First-principles data

When the (100) surface of Ta₃WMo₂ [Cmmm] (11.5-Å-thick slab) is calculated with r2SCAN+SOC, the density of electronic states g(E) within roughly 0.2 eV on either side of the Fermi level is 0.747 states/eV per atom.
We ran HISS on the (100) surface of CaY2Zn2 [P4/mbm] (12.3 Å film) and found that its density of electronic states g(E) within roughly 0.2 eV on either side of the Fermi level is 0.821 states/eV per atom.
We ran LDA on a (110) film of ScZrPtPd (≈9 Å thick, Pd → Ni substitution at the outermost Pd sites) and found that its density of electronic states g(E) within roughly 0.2 eV on either side of the Fermi level is 0.815 states/eV per atom.
When Sr₂IrNiO₆ [I4/m] is calculated with PBEsol, the density of electronic states g(E) within roughly 0.2 eV on either side of the Fermi level is 0.406 states/eV per atom, the DOS spin polarization near EF is 21.04 % and the maximum atom-resolved spin moment is 1.671 μ_B.
When the (100) surface of BaRhB [P4/nmm] (9.7-Å-thick slab) is calculated with r2SCAN+SOC (remark: doubtful), the density of electronic states g(E) within roughly 0.2 eV on either side of the Fermi level is 0.653 states/eV per atom.
We ran MS-B86bl on the (100) surface of LaScPt₂Zn [I4̄m2] (8.1-Å-thick slab) and found that its density of electronic states g(E) within roughly 0.2 eV on either side of the Fermi level is 0.744 states/eV per atom.
We ran HSE06 on the (110) surface of Ni₃B [I4̄] (11.8-Å-thick slab) and found that its density of electronic states g(E) within roughly 0.2 eV on either side of the Fermi level is 0.434 states/eV per atom.
When the (101̄0) surface of La₂PtSe [R3̄m] (12.0-Å-thick slab) is calculated with PBEsol, the density of electronic states g(E) within roughly 0.2 eV on either side of the Fermi level is 0.756 states/eV per atom.